Calculations on PdCuAuGa in Pmmm with r2SCAN yield a magnitude of CQ(Cu) of 17.2 MHz, a max. NQR freq. (Cu) of 8.64 MHz, a gallium electric field gradient (Vzz) of 1.63 ×10²¹ V/m², an EFG asymmetry parameter η at the Ga site of 0.32, a magnitude of CQ(Ga) of 6.73 MHz and a max. NQR freq. (Ga) of 3.42 MHz.
With r2SCAN, we obtain for CsNa3Li12Ge4O16 in I4/m a magnitude of CQ(Ge) of 16.8 MHz and a max. NQR freq. (Ge) of 2.80 MHz.
Calculations on C13H8ClCuN5O in P21/m with r2SCAN+rVV10 yield a magnitude of CQ(O) of 9.69 MHz, a max. NQR freq. (O) of 2.90 MHz, a chlorine electric field gradient (Vzz) of 9.90 ×10²¹ V/m², an EFG asymmetry parameter η at the Cl site of 0.58, a magnitude of CQ(Cl) of 19.6 MHz and a max. NQR freq. (Cl) of 10.3 MHz.
Calculations on LaTa2Ru3 in P4/mmm with r2SCAN yield a magnitude of CQ(Ta) of 564 MHz and a max. NQR freq. (Ta) of 121 MHz.